Calculated properties

* Hf<sub>2</sub>ZrTiC<sub>2</sub>Si<sub>2</sub> [P1], 2 + 2 superlattice: r²SCAN average bond length from Zr to its 2 closest atoms 2.283 Å